Simulation summary

Crystal & Space group & Case & Functional & Formation energy [eV] \\
\hline
TiTa2Mo5 & I4/mmm & neutral Mo vacancy (next to 8 Mo), 32-atom cell, from the pure elements & PET-OMAD-S (machine-learned potential) & 4.4 \\
magnesium titanium niobium oxide (MgTiNb$_2$O$_8$) & C2, #5 & neutral vacancy on the O sublattice (site 4 of 4), 24-atom cell, chemical potentials of the pure elements & DFT-r2SCAN & 5.3 \\
Y2TeSe & R3m & neutral Y vacancy (site 2 of 2), 28-atom cell, from the pure elements & PET-OMAD-S (machine-learned potential) & 1.9 \\
nickel hydride (Ni$_2$H) & P$\bar{3}$m1, #164 & neutral interstitial C, 27-atom host supercell, Ni-rich regime & DFT-PBEsol & 0.2 \\